Simulation summary

Calculations on Sr2Zn3Ge5 [P-4m2] with BEEF-vdW (remark: doubtful) yield an electronic density of states near the Fermi level (within about 0.2 eV) of 0.361 states/eV per atom.
With rVV10, we obtain for C4O6 [P21/c] an enthalpy of formation of -0.80 eV/atom.
Calculations on BaNiSe2O8 [R-3] with DFT (PBEsol) yield a magnetic moment of 0.17 μB/atom.
With LDA+SOC, we obtain for MnPdP [Pmmn] (up-up-down-down spin configuration) a largest local magnetic moment (spin contribution) of 1.314 μB and a highest atom-resolved orbital moment mL in absolute value of 0.010 μB.
With HSE06 hybrid DFT, we obtain for Ga2AlN2P [P63mc] (uniaxial [1-100] strain of -3%) an electronic density of states near the Fermi level (within about 0.4 eV) of 0.033 states/eV per atom.
With LDA (VWN), we obtain for CoZn6Pd [P4/mmm] an electronic density of states near the Fermi level (within about 0.2 eV) of 0.507 states/eV per atom.
With LAK, we obtain for ScCrO4 [I41/amd] (initial symmetry I41/amd) an electronic density of states near the Fermi level (within about 0.4 eV) of 0.273 states/eV per atom, a near-EF spin polarization of 99.94 % and a largest local magnetic moment (spin contribution) of 1.071 μB.
Calculations on Co6NiTa2Sn2 [P3m1] with vdW-DF-C09 (remark: doubtful: it includes the strain energy of another functional's geometry) yield an enthalpy of formation of 0.02 eV/atom.
Calculations on Mg4SSe2Te [C222] (C222 order) with DFT (PBEsol) yield an enthalpy of formation of -1.15 eV/atom.
Calculations on Ca2CuF8 [C2/m] ((010) in-plane biaxial strain of +2%) with r2SCAN meta-GGA yield a magnetic moment of 0.09 μB/atom.
With DFT (PBEsol), we obtain for CdSnBi2 [Fm-3m] (under an applied pressure of 1.5 GPa) a V/N of 26.8 Å³/atom.
Calculations on Ga2Al2NP3 [Cm] ((100) in-plane biaxial strain of +2%) with DFT (PBEsol) yield a mh* (harmonic average over directions) of 0.255 m0, an energy difference ΔE with respect to the unstrained lattice of 9.564 meV per atom and a direction-averaged in-plane stress σip (positive for tension) of 4.268 GPa.